An O atom (in C2H7O2Si; bonded to H and O; accepting an H bond from O, donating an H bond to O) of the adsorbed product of the step O-SiMe2(NMe2)* + H2O2 → O-SiMe2(OOH)* + HNMe2 (earlier: SiMe2(NMe2)2 binds at O-H and loses NMe2 as HNMe2) on SiO2(101) (α-cristobalite, single SiOH: 4.9 nm⁻²) (coverage = 0.61/nm2) was studied in r2SCAN on r2SCAN+rVV10 geometries (remark: the product may have lower forms), where its O Bader charge (ground state) equals -0.66 e.
Within r2SCAN, the point defect N_{O} in m-ZrO2 (charge -1, on the O site with 4 Zr at 2.15 to 2.27 Å, atom: O with 3 Zr at 2.05 to 2.14 Å, 4.3 Å from the defect) is found to have a net Bader charge on O in the ground state of -1.31 e and a Bader charge difference Δq of O (defective minus pristine crystal) of -0.01 e.
Within r2SCAN on r2SCAN+rVV10 geometries, a surface O atom (bonded to 4 Al; 2.2 Å below the surface's top heavy atom; one of 21 alike) of hydroxylated α-Al2O3(0001) surface with 15.3 bridging OH groups per nm² is found to have an O Bader charge (ground state) of -1.67 e, a Bader charge on O in the core-hole state, including the charge of the hole of -0.96 e and a highest minus lowest initial-state O 1s core-level shift (CLS) among like atoms of 0.06 eV.
Within r2SCAN, F_{O}-Mg_{Hf} in baddeleyite-type HfO2 (-1 charge state, on the oxygen site with 3 hafnium neighbors between 2.04 and 2.14 Å) is found to have a Bader charge of one O atom 3.2 Å from the defect center (lower value of the 2 types at that distance) of -1.37 e, a net Bader charge of one oxygen atom located 3.2 Å from the center of the defect, for the higher-valued of 2 kinds of site there of -1.30 e, a Bader effective charge of an individual Hf atom at a distance of 3.2 Å from the defect center of 2.64 e, a Bader effective charge of an individual O atom at a distance of 3.3 Å from the defect center of -1.35 e, a Bader effective charge of an individual Hf atom at a distance of 3.4 Å from the defect center of 2.63 e and a Bader effective charge of an individual O atom at a distance of 3.5 Å from the defect center of -1.36 e.
Ge on Ga's site in β-Ga2O3 [C2/m] (charge +1, on the Ga site with 4 O at 1.84 to 1.87 Å) was studied in r2SCAN, where its Bader effective charge of an individual O atom at a distance of 3.4 Å from the defect center equals -1.30 e.
A surface O atom (bonded to Ga and In; accepting an H bond from N; 1.2 Å below the adsorbate-free surface's top heavy atom) beside reacted Sn(NMe2)4 (turned into C8H25N4Sn (with H from the slab, on Ga and O)) on amorphous InGaZnO4 with 6.9 OH per nm² (coverage 0.86 per nm²) was studied in r2SCAN on r2SCAN+rVV10 geometries (remark: one small patch, and a learned potential made the glass; the surface is metastable, as it has a lower form; other products may be lower), where its O Bader charge (ground state) equals -1.27 e and its Bader charge on O in the core-hole state, including the charge of the hole equals -0.77 e.